Calculated properties

[DFT (LDA)] MoTaSe2Te2 (P3m1): mean density of states in a window of roughly ±0.2 eV centred on E_F = 0.520 states/eV per atom
[vdW-DF-C09] HfWTi2O8 (Pm), +0.5% biaxial strain in the (001) plane (remark: doubtful): mean density of states in a window of roughly ±0.4 eV centred on E_F = 0.415 states/eV per atom
[WC] LiBTe2 (P3m1): mean density of states in a window of roughly ±0.2 eV centred on E_F = 0.336 states/eV per atom, average electron speed at the Fermi level = 4.012 10⁵ m/s
[DFT (LDA)] Pb2ZrSnO6 (lead zirconium tin oxide) (R3m): cell parameter a = 5.775 angstrom, length of lattice vector c = 14.35 angstrom, density ρ = 8.656 g/cm^3, mean distance to the closest neighbouring atom = 2.104 angstrom, largest Pb–ligand distance in the first coordination shell = 2.465 angstrom